Calculated properties

Compound & System & Theory & Remark & Result \\
\hline
β-Si₃N₄ (0001) surface without adsorbates & C atom (in CO; bonded to O, and to N and Si of the surface) of reacted Mo(CO)6 (split into C5MoO5 (on N and Si) and CO (on N and Si)), coverage = 0.67/nm2 & r2SCAN ΔSCF on r2SCAN+rVV10 geometries & its lab check passed, but had no case like this; the surface is metastable, as it has a lower form; other products may be lower; less sure, as electrons probably drifted into a level that the hole pulls down & C 1s core-level binding energy (CLBE, from the surface's pre-adsorption vacuum level, aligned to one measured peak) 292.68 eV \\
monoclinic HfO₂ (1̄11) surface after fluorination (18.3 × 10¹⁴ F atoms/cm²) & C atom (bonded to 3 H and N; one of 3 alike) of intact adsorbed NMe3, coverage = 0.76/nm2 & r2SCAN ΔSCF on r2SCAN+rVV10 geometries & its lab check passed, but had no case like this; the surface is metastable, as it has a lower form; a bond of the surface opens & C 1s core-level binding energy (CLBE, from the surface's pre-adsorption vacuum level, aligned to one measured peak) 292.05 eV \\
(101)-oriented α-cristobalite SiO₂ with a single-silanol surface concentration of 4.9 × 10¹⁴ cm⁻² & C atom (in C8H19MoN2S; bonded to 3 H and C; one of 6 alike) of the adsorbed product of the step O-Mo(NtBu)2(NMe2)* + H2S → O-Mo(NtBu)2(SH)* + HNMe2 (earlier: Mo(NtBu)2(NMe2)2 binds at O-H and loses NMe2 as HNMe2), coverage = 0.61/nm2 & r2SCAN ΔSCF on r2SCAN+rVV10 geometries & its lab check passed, but had no case like this; the product may have lower forms & C 1s core-level binding energy (CLBE, from the surface's pre-adsorption vacuum level, aligned to one measured peak) 290.03 eV \\
(0001)-oriented wurtzite-phase ZnO, surface-hydroxylated to 5.6 bridging OH groups/nm² & C atom (in C2H7InNO; bonded to 3 H and N; one of 2 alike) of the adsorbed product of the step O-In(NMe2)2* + H2O → O-In(NMe2)(OH)* + HNMe2 (earlier: In(NMe2)3 monomer binds at O-H and loses NMe2 as HNMe2), coverage = 0.92/nm2 & r2SCAN ΔSCF on r2SCAN+rVV10 geometries & its lab check passed, but had no case like this; the slab has an unscreened polarization field; the slab's own field lowers the top's lines by roughly 0.2 eV against the substrate's; the product may have lower forms & C 1s core-level binding energy (CLBE, from the surface's pre-adsorption vacuum level, aligned to one measured peak) 288.83 eV \\
bare Cu(111) surface & C atom (in C2H5N; bonded to 3 H and N) of the adsorbed product of the step NMe2* → MeN=CH2* + H* (earlier: NMe2 is adsorbed alone), coverage = 1.14/nm2 & RPBE ΔSCF on r2SCAN+rVV10 geometries & its lab check passed, but had no case like this; the product may have lower forms & C 1s binding energy (referenced to the Fermi level, calibrated to one measured line) 285.95 eV \\
bare amorphous Al2O3 & C atom (in C2H5Zn; bonded to 3 H and C) of reacted ZnEt2 (split into C2H5Zn (on O) and C2H5 (on Al)), coverage 0.90 per nm² & PBEsol ΔSCF on r2SCAN+rVV10 geometries & its lab check passed, but had no case like this; one small patch, and a learned potential made the glass; other products may be lower & C 1s core-level binding energy (CLBE, from the surface's pre-adsorption vacuum level, aligned to one measured peak) 290.13 eV \\